Computed values

| compound | symmetry | theory | remark | result |
|---|---|---|---|---|
| rhombohedral Bi₂Te₃(0001) covered by hexagonal Co(0001) | - | r2SCAN+rVV10 | - | d_min (film–substrate) 2.65 Å; interface dipole 0.632 eV |
| trigonal PtSe₂(0001) covered by cubic ZrMo₂(111) | - | r2SCAN+rVV10 | - | interface separation energy 2.76 J m-2; d_min (film–substrate) 2.44 Å; contact potential difference Φ(film) − Φ(substrate) -1.89 eV |
| cubic MgS(100) covered by CsCl-type NdZn(100) | - | r2SCAN+rVV10 | this method failed a lab check: work of separation | interface separation energy 1.42 J m-2 |
| rock-salt PaN(111) on wurtz-stannite Cu₂ZnSiS₄(010) | - | r2SCAN+rVV10 with HSE06 band edges | this method failed a lab check: a barrier's change between two metals on one substrate | ΦBn 1.16 eV; ΦBp 1.54 eV |
| fcc Rh(100) on trigonal Ho₂O₂Se(01-11) | - | r2SCAN+rVV10 with HSE06 band edges | this method failed a lab check: a barrier's change between two metals on one substrate; 4f levels left out | ΦBn 1.45 eV; ΦBp 1.52 eV |
| antifluorite Li₂O(111) covered by monoclinic GeS₂(001) | - | r2SCAN+rVV10 | - | interface separation energy 0.262 J m-2; d_min (film–substrate) 2.51 Å; interface dipole 0.391 eV |
| rhombohedral RbLaS₂(10-14) covered by tetragonal TiSb₂(101) | - | r2SCAN+rVV10 | - | d_min (film–substrate) 2.50 Å; interface dipole 1.78 eV |
| trigonal BaMg₂As₂(0001) on cubic GaSb(111)A | - | r2SCAN+rVV10 with HSE06 band edges | - | VBO (film relative to the substrate) -0.811 eV; CBO (film relative to the substrate) 0.148 eV |
| HgNi2S3 | P-3m1 | r2SCAN | - | calculated density 6.76 g/cc; energy above the convex hull of competing phases 0 meV atom⁻¹; energy of cohesion 3.51 eV atom⁻¹; density of states at the Fermi level 0.18 per eV per atom |
| cubic SrZrO₃(100) covered by fcc Al(100), coincidence cell 3 | - | r2SCAN+rVV10 | - | d_min (film–substrate) 1.88 Å; interface dipole 3.79 eV |
| R-3m La2GeI2(0001) on P63/mmc MoTe2(0001) | - | r2SCAN+rVV10 with HSE06 band edges | - | VBO (film relative to the substrate) -0.0564 eV; CBO (film relative to the substrate) -0.629 eV |
| Fe₃Co₇ | C2/m | r2SCAN | - | K0 201 GPa |
| γ-Sr₂GeSe₄(010) covered by fcc Au(110), coincidence cell 2 | - | r2SCAN+rVV10 | this method failed a lab check: work of separation | interface separation energy 0.951 J m-2 |
| In(101) in contact with anti-CdI2-type Ta₂C(0001) | - | r2SCAN+rVV10 | - | work of interfacial separation per unit area 3.21 J m-2; work of adhesion (lesser of the work of separation and twice the metal surface energy) 1.03 J m-2; equilibrium contact angle 0 deg; interface distance d_int 2.41 Å |
| tetragonal Sr₂TiO₄(001) on cubic CuI(100) | - | r2SCAN+rVV10 with HSE06 band edges | - | VBO (film relative to the substrate) -1.73 eV; CBO (film relative to the substrate) -0.748 eV |
| rock-salt LaBi(100) covered by cubic LaPt₂(111) | - | r2SCAN+rVV10 | - | interface separation energy 1.71 J m-2; d_min (film–substrate) 2.72 Å; contact potential difference Φ(film) − Φ(substrate) -0.00636 eV |
| hexagonal WSe₂(0001) on rhombohedral CuAlO₂(01-12) | - | r2SCAN+rVV10 with HSE06 band edges | - | VBO (film relative to the substrate) 0.677 eV; CBO (film relative to the substrate) -1.40 eV |
| CrNi₈ | I4/mmm | r2SCAN+rVV10 | - | formation energy per atom 0.03 eV atom⁻¹ |
| tetragonal V₃B₂(100) covered by bcc Li(110) | - | r2SCAN+rVV10 | - | interface separation energy 2.38 J m-2; d_min (film–substrate) 2.29 Å; contact potential difference Φ(film) − Φ(substrate) -1.43 eV |
| Ta₂Ga | P4₂/mnm | r2SCAN | - | minimum coincidence cell area A_min on ZnO(0001) for misfit up to 2% 109 Å² |
| Pm-3m SmRh(110) on F-43m InAs(110) | - | r2SCAN+rVV10 with HSE06 band edges | this method failed a lab check: a barrier's change between two metals on one substrate; 4f levels left out | ΦBn -0.594 eV; ΦBp 0.885 eV |
| cubic SrMg(100) covered by hexagonal Zn(0001) | - | r2SCAN+rVV10 | - | interface separation energy 1.37 J m-2; d_min (film–substrate) 2.63 Å; contact potential difference Φ(film) − Φ(substrate) 0.846 eV |
| lithium fluorosulfonate | C2/m | r2SCAN+rVV10 | - | interfacial adhesion work W_adh with Ag(001) at the r²SCAN+rVV10 level 0.12 J m-2 |
| V₃Si/SiGe(100) interface | - | r2SCAN | - | interface energy 1.06 J m-2 |